Cohesive energy: calculated and measured

### 1T-SnSe2 (P-3m1)
| source | value | notes |
|---|---|---|
| r2SCAN meta-GGA | 3.19 eV/atom | calculated |
| RPA, on the r²SCAN+rVV10 structure | 3.12 eV/atom | calculated |
| diffusion Monte Carlo, on the r²SCAN+rVV10 structure | 3.31 eV/atom | calculated |
| experiment | 3.03 eV per atom | heats of formation |

### gibbsite Al(OH)3
| source | value | notes |
|---|---|---|
| the RPA on formation and cohesion (on r²SCAN's orbitals) | 4.41 eV/atom | calculated |
| r²SCAN+rVV10 | 4.67 eV/atom | calculated |
| experiment | 716.42 kcal/mol, or 4.4381 eV per atom | enthalpy of atomisation at 298.15 K |

### ReCl3 (R-3m)
| source | value | notes |
|---|---|---|
| r²SCAN+rVV10 | 3.9 eV/atom | calculated |
| diffusion Monte Carlo, on the r²SCAN+rVV10 structure | 3.42 eV/atom | calculated |
| r2SCAN meta-GGA | 3.68 eV/atom | calculated |
| experiment | 3.65 eV per atom | heats of formation |

### solid hydrogen peroxide (H2O2) (P41212)
| source | value | notes |
|---|---|---|
| r2SCAN meta-GGA | 3.11 eV/atom | calculated |
| experiment | 2.9044 eV per atom | tetragonal, 0 K |

### orthorhombic TlF (Pbcm)
| source | value | notes |
|---|---|---|
| r2SCAN meta-GGA | 3.36 eV/atom | calculated |
| experiment | 582 kJ/mol, or 3.02 eV per atom | heats of formation |

### PbI2 (P-3m1)
| source | value | notes |
|---|---|---|
| DFT (PBE) | 2.53 eV/atom | calculated |
| experiment | 140.5 kcal/mol, or 2.031 eV per atom | 298 K |
| experiment | 1.97 eV per atom | - |

### α-Sc
| source | value | notes |
|---|---|---|
| r2SCAN meta-GGA | 4.03 eV/atom | calculated |
| r²SCAN+rVV10 | 4.21 eV/atom | calculated |
| DFT (PBE) | 4.12 eV/atom | calculated |
| experiment | 3.9 eV per atom | hcp |
| experiment | 377.8 kJ/mol, or 3.916 eV per atom | - |
| experiment | 88 kcal/mol, or 3.82 eV per atom | heat of sublimation |
| experiment | 3.93 eV per atom | - |

### NiAs-type NiTe (P63/mmc)
| source | value | notes |
|---|---|---|
| r²SCAN+rVV10 | 3.88 eV/atom | calculated |
| DFT (PBE) | 3.76 eV/atom | calculated |
| r2SCAN meta-GGA | 3.61 eV/atom | calculated |
| experiment | 660 kJ/mol, or 3.42 eV per atom | heats of formation |

### hcp Cd
| source | value | notes |
|---|---|---|
| r²SCAN+rVV10 | 1.33 eV/atom | calculated |
| r2SCAN meta-GGA | 1.07 eV/atom | calculated |
| experiment | 112 kJ/mol, or 1.16 eV per atom | hcp, atomisation energy |
| experiment | 112.2 kJ/mol, or 1.163 eV per atom | sublimation enthalpy at 298 K |

### zinc-blende ZnTe
| source | value | notes |
|---|---|---|
| r2SCAN meta-GGA | 2.44 eV/atom | calculated |
| r²SCAN+rVV10 | 2.63 eV/atom | calculated |
| DFT (PBE) | 2.23 eV/atom | calculated |
| experiment | 2.31 eV per atom | Born-Haber cycle |

### alpha-Si3N4 (P31c)
| source | value | notes |
|---|---|---|
| r²SCAN+rVV10 | 6.14 eV/atom | calculated |
| diffusion Monte Carlo on cohesion (with LDA's fixed nodes) | 6.098 eV/atom | calculated |
| r2SCAN meta-GGA | 6.02 eV/atom | calculated |
| experiment | 3993.2 kJ/mol, or 5.9124 eV per atom | α |

### 2H-WS2 (P63/mmc)
| source | value | notes |
|---|---|---|
| r2SCAN meta-GGA | 5.53 eV/atom | calculated |
| AFQMC on cohesion (with the RPA's size correction) | 5.9 eV/atom | calculated |
| r²SCAN+rVV10 | 5.77 eV/atom | calculated |
| experiment | 5.71 eV per atom | heats of formation |

### CrF3 (R-3c)
| source | value | notes |
|---|---|---|
| r²SCAN+rVV10 | 4.73 eV/atom | calculated |
| DFT (PBE) | 4.55 eV/atom | calculated |
| r2SCAN meta-GGA | 4.64 eV/atom | calculated |
| experiment | 4.35 eV per atom | heats of formation |

### alpha-Bi2O3
| source | value | notes |
|---|---|---|
| DFT (PBE) | 4.01 eV/atom | calculated |
| r2SCAN meta-GGA | 3.9 eV/atom | calculated |
| r²SCAN+rVV10 | 4.07 eV/atom | calculated |
| experiment | 3.573 eV per atom | monoclinic, 0 K |

### hcp Re (P63/mmc)
| source | value | notes |
|---|---|---|
| DFT (PBE) | 7.84 eV/atom | calculated |
| r²SCAN+rVV10 | 8 eV/atom | calculated |
| r2SCAN meta-GGA | 7.54 eV/atom | calculated |
| experiment | 8.03 eV per atom | hexagonal |

### osbornite (TiN)
| source | value | notes |
|---|---|---|
| r2SCAN meta-GGA | 6.68 eV/atom | calculated |
| DFT (PBE) | 7 eV/atom | calculated |
| the RPA on formation and cohesion (on PBEsol's orbitals) | 6.33 eV/atom | calculated |
| experiment | 6.6 eV per atom | NaCl type |
| experiment | 6.7 eV per atom | rock-salt |
| experiment | 6.62 eV per atom | NaCl type |
| experiment | 305 kcal/mol, or 6.61 eV per atom | - |